First-principles data

compound, space group, case, theory, remark, result
α-cristobalite SiO2(101) with 4.9 single silanols per nm², -, "reaction O-SiMe2(NMe2)* + NH2 → O-SiMe2(NMeCH2)* + NH3 (hydrogen abstraction by a radical; following O-H* + SiMe2(NMe2)2 → O-SiMe2(NMe2)* + HNMe2; the grafted Si is bonded to one O of the surface), 1.63 nm² cell", r²SCAN+rVV10, -, transition-state Bader charge of the reacting C atom 0.29 e; transition-state Bader charge of the reacting H atom 0.20 e; transition-state Bader charge of the reacting N atom -0.87 e
amorphous In-Ga-O with In:Ga = 1:5, -, "O atom (bonded to 3 Ga; 1.87 Å from the defect) at an O vacancy holding one H (charge -1; as H on metal; the missing O was bonded to 3 Ga; nearest metals Ga at 1.6 Å, In at 1.8 Å, Ga at 2.1 Å, Ga at 3.1 Å and Ga at 3.4 Å)", LAK on r²SCAN geometries, "such values missed their lab check; a learned potential made the glass; metals trap two of the electrons, and in HSE06 such forms are almost never as stable as charge +1", NQCC C_Q for ¹⁷O 5.27 MHz
wurtzite Al0.67Sc0.33N with Zn on 2.08% of the cation sites and Ti on 2.08% of the cation sites, -, "stress-free, one quasi-random Al30Sc16TiZnN48 cell", GGA-PBEsol, the same calculation in r2SCAN+rVV10 missed its lab check, εxx^∞ (x ⊥ c) 5.54; ε∞ parallel to c 5.90
amorphous Ta2O5 with 4.7×10¹⁴ OH/cm², -, "reaction O-[C3H9Si]* + Ru(EtCp)2 → O-Ru(EtCp)* + [C3H9Si]EtCp (Ru(EtCp)2 = bis(ethylcyclopentadienyl)ruthenium) at a full inhibitor layer of (dimethylamino)trimethylsilane (bound by SiMe3(NMe2) + H* → SiC3H9* + C2H7N; 3.9 per nm²), 1.27 nm² periodic slab, gas held at 10 Pa", transition-state theory on rev-vdW-DF2//r²SCAN+rVV10, "not checked against measurements; crowded by its periodic images; from a constrained structure, not a true saddle; one patch of a glass that a learned potential made; the final products' energy is unknown; the slab has a lower form; with estimated vibrations", "log10(r_net / s⁻¹) per site at 150 °C, competing reactions neglected -72.8; log10(r_net / s⁻¹) per site at 250 °C, competing reactions neglected -59.4; log10(r_net / s⁻¹) per site at 350 °C, competing reactions neglected -50.2"
cleavage of the SiCl(OH)–Cl bond in gas-phase SiCl2(OH), -, -, ωB97M-V//ωB97X-D3(BJ), not checked against measurements, bond dissociation energy at 0 K 2.57 eV
gaseous GeHEt, -, name: ethylhydridogermanium, r²SCAN-D4//ωB97X-D3(BJ), not checked against measurements, vertical ionization potential 8.45 eV; first adiabatic ionization energy 8.04 eV; electron affinity at the fixed neutral geometry 0.93 eV; electron affinity (adiabatic) 1.01 eV; vertical detachment energy of the anion 1.05 eV
ferroelectric LiTaO3, R3c, La on Li's site, r²SCAN, this charge state isn't settled, "shortest La–O bond length, q = +1 2.24 Å; off-center displacement of La (charge state +1) 0.47 Å"
the gas-phase ion-pair formation e⁻ + SnCl2(NH2) → SnCl(NH2)⁺ + Cl⁻ + e⁻, -, -, r²SCAN-D4//ωB97X-D3(BJ), not checked against measurements, thermochemical onset at 0 K 7.50 eV
iridium, -, "diffusion of interstitial hydrogen, path: the lowest for long-range travel", r²SCAN, -, diffusion energy barrier 0.30 eV
aqueous cleavage of the B-O bond of B(OH)2-OPO(OH)2 (a cluster model of borophosphosilicate glass) by HF, -, "explicit solvation by 3 further H2O, 1 mol dm⁻³ etchant, by an associative mechanism", DLPNO-CCSD(T)/CBS//B3LYP-D4 plus ωB97M-V/SMD solvation, this method missed its lab check; the change with temperature is unreliable, log10 of the Eyring rate constant per bond (s⁻¹) at 80 °C and 1 M etchant 5.3
(N2)_i in amorphous In–Ga–Zn–O (In:Ga:Zn = 2:3:1), -, "cavity-adjacent position occupied in the 0 charge state by molecular N2, both N atoms uncoordinated by metal, εF at the CBM, chemical potential taken from N2 gas", r²SCAN, a learned potential made the glass; not checked against measurements; without dispersion; one site in one model; includes a lasting rearrangement of the glass, formation energy at charge 0 1.00 eV
(110)-oriented GaAs whose outermost Ga atoms each carry one OH and whose outermost As atoms each carry one H, -, "C atom (in C6H18HfN3; bonded to 3 H and N; one of 6 alike) of the adsorbed product of the step O-H* + Hf(NMe2)4 → O-Hf(NMe2)3* + HNMe2, adsorbed at a surface density of 0.74 × 10¹⁴ per cm²", r²SCAN ΔSCF on r²SCAN+rVV10 geometries, "not checked against measurements; the surface is metastable, as it has a lower form; the product may have lower forms", "C 1s ΔBE (ref.: C bound to 3 H and 1 N in gaseous Hf[N(CH3)2]4) -0.88 eV; C 1s BE shift due to initial-state effects, relative to C with bonds to 3 H and N in Hf(NMe2)4 vapor 0.22 eV; C 1s binding-energy shift due to final-state effects, relative to carbon bonded to 3 H and N in gaseous tetrakis(dimethylamido)hafnium -1.10 eV"
beta-Si3N4, P63/m, "Cd on Si's site, net spin 1 μB at charge -1 and 0 μB at charge -2", DD-r²SCAN + one-dimensional multiphonon theory with HSE06 coupling, "from an extrapolated curve; such values missed their lab check badly, and real capture can be far faster", "direct multiphonon hole capture cross-section at 300 K, charge state -2 2e-16 cm²"
gas-phase reaction TiHCl3 → TiCl3 + H, -, -, a collision-limit estimate on r²SCAN-D4//PBE0-D3(BJ), not checked against measurements, log10 of the upper limit to the high-pressure-limit rate constant (s⁻¹) at 200 °C -8.4; log10 of the upper limit to the high-pressure-limit rate constant (s⁻¹) at 300 °C -4.1; log10 of the upper limit to the high-pressure-limit rate constant (s⁻¹) at 400 °C -1.1
fragmentation of an isolated Mo(CO)5(PH3) molecule into Mo(CO)4(PH3)⁻ and CO upon electron attachment, -, -, ωB97M-V//ωB97X-D3(BJ), not checked against measurements, thermochemical onset at 0 K 0.18 eV
amorphous InGaZnO4, -, "O atom (bonded to 1 In, 1 Ga and 1 Zn; 3.55 Å from the defect) at interstitial H (charge -1; as H on metal; nearest metals In at 1.8 Å, In at 1.8 Å, Ga at 2.7 Å, Ga at 3.1 Å and In at 3.2 Å)", LAK on r²SCAN geometries, such values missed their lab check; a learned potential made the glass; usually not the lowest form at this charge, NQCC C_Q for ¹⁷O 3.25 MHz
gas-phase reaction SiF(OH)3 → Si(OH)3 + F, -, -, ωB97M-V//PBE0-D3(BJ), -, "BDE_298 686.0 kJ mol⁻¹; ΔrG (298 K, 1 bar) 644 kJ mol⁻¹; ΔrG (500 K, 1 bar) 615 kJ mol⁻¹; ΔrG (700 K, 1 bar) 587 kJ mol⁻¹"
clean tungsten (110) surface, -, "reaction Ru(cymene)(chd) → RuC16H20* + H* + H* (in which further bonds part too; Ru(cymene)(chd) = (1,3-cyclohexadiene)(p-cymene)ruthenium), 1.13 nm² periodic slab, gas held at 10 Pa", transition-state theory on r²SCAN+rVV10, "this method missed its lab check on sticking probabilities; from a constrained structure, not a true saddle; other bonds change too; with estimated vibrations", "log10 kr (reverse reaction, kr in s⁻¹) at 250 °C -20.2"
gas-phase reaction PCl2(NCO) → PCl2 + NCO, -, -, PBE0-D3(BJ), -, "initial-state P-N bond length for the ligand that is lost 1.681 Å; sum of Wiberg-Mayer bond orders to the leaving ligand 0.87; compliance-based force constant of the bond that breaks 337 N/m; q_Bader(LG), reactant (LG = leaving group) -0.74 e; bond snapping energy (electronic, unrelaxed fragments) 356 kJ mol⁻¹"
Sc3NiC4, "Immm, orthorhombic", "r2SCAN-relaxed structure, a < b < c", PBEsol + Boltzmann transport with a constant mean free path, not checked against measurements, "transverse orbital magnetoresistance ratio averaged over three axes for field times mean free path of 100 T nm 1.2 %; transverse orbital magnetoresistance ratio averaged over three axes for field times mean free path of 1000 T nm 42 %; orbital Δρ/ρ (B ∥ I, three-axis average, Bℓ = 100 T nm) 0.33 %; orbital Δρ/ρ (B ∥ I, three-axis average, Bℓ = 1000 T nm) 6.4 %"
O-doped wurtzite AlN with O on 6.25% of anion sites and charge-compensating vacancies on 2.08% of cation sites, -, "(0001) thin film biaxially strained by 0%, Al47N45O3 simulation cell", GGA-PBEsol, the same calculation in r2SCAN+rVV10 missed its lab check, electromechanical coupling factor kt² 7.6 %
CFCl2⁻ + H dissociation channel of electron attachment to an isolated CHFCl2 molecule, -, -, ωB97M-V//ωB97X-D3(BJ), not checked against measurements, thermochemical onset at 0 K 2.06 eV
a single Cu adatom on Rh(100), -, -, RPBE, the same calculation in r2SCAN+rVV10 missed its lab check on metal adatoms, "Ead, free-atom reference (negative for exothermic adsorption) -2.991 eV"
gaseous CuCl(thf), -, name: chloro(tetrahydrofuran)copper, ωB97X-D3(BJ), -, r(Cu-Cl) 2.085 Å; r(Cu-O) 1.938 Å; angle Cl-Cu-O 180 °